Computed values

[r²SCAN+rVV10] amorphous Si3N4 surface with 4.3 NH2 nm⁻² and 4.3 NH nm⁻², reaction N-H* + MoOF4 → N-MoOF3* + HF at a full inhibitor layer of acetic acid (bound by AcOH + NH2* → C2H3O2* + NH3; 4.3 per nm²), less one molecule per cell,, 1.16 nm² cell (remark: not checked against measurements; its edge-sharing tetrahedra may be unusually reactive; one patch of a glass that a learned potential made; the slab has a lower form): ETS − E(separated reactants) = -0.15 eV, activation energy Ea referenced to the adsorbed state = 1.11 eV, inhibitor-induced shift in transition-state energy (inhibited minus uninhibited surface, each at its best site) = 0.51 eV, ΔE, separated reactants → adsorbed products = -0.82 eV, reaction energy from the separated reactants to the separated products = -0.18 eV
[optB88-vdW//r²SCAN+rVV10] amorphous SiO2 with 4.1 OH per nm², reaction [C7H18NO2Si]* + Ru(tmm)(CO)3 → [C7H18NO2Si]Ru(tmm)(CO)2* + CO (Ru(tmm)(CO)3 = tricarbonyl(trimethylenemethane)ruthenium) at a full inhibitor layer of (3-aminopropyl)triethoxysilane (bound by APTES + H* → SiC7H18NO2* + C2H6O; 1.4 per nm²), less one molecule per cell,, 1.45 nm² cell (remark: not checked against measurements; an unconfirmed saddle; one patch of a glass that a learned potential made; the slab has a lower form): ETS − E(separated reactants) = 1.31 eV, activation energy Ea referenced to the adsorbed state = 2.29 eV
[optB88-vdW//r²SCAN+rVV10] bare (0001) face of ruthenium, reaction Ru(EtCp)(NC4H4) → Ru(EtCp)* + NC4H4* (Ru(EtCp)(NC4H4) = (ethylcyclopentadienyl)(pyrrolyl)ruthenium) at a full inhibitor layer of acetylacetone (enol) (bound by Hacac → C5H7O2* + ½ H2; 2.5 per nm²), 1.57 nm² cell (remark: not checked against measurements; an unconfirmed saddle; the inhibitors move aside, over an unknown barrier; the top may be a constrained point on the way into the layer): ETS − E(separated reactants) = 0.91 eV, activation energy Ea referenced to the adsorbed state = 2.03 eV, inhibitor-induced shift in transition-state energy (inhibited minus uninhibited surface, each at its best site) = 4.06 eV
[rev-vdW-DF2//r²SCAN+rVV10] bare W(110), reaction [S]* + AlMe2(OiPr) → Me* + [S]AlMe(OiPr)* (AlMe2(OiPr) = isopropoxodimethylaluminium) at a full inhibitor layer of butanethiol (bound by BuSH → C4H9* + S* + ½ H2; 2.7 per nm²), 1.48 nm² cell (remark: not checked against measurements; an unconfirmed saddle): ETS − E(separated reactants) = 0.28 eV, activation energy Ea referenced to the adsorbed state = 0.85 eV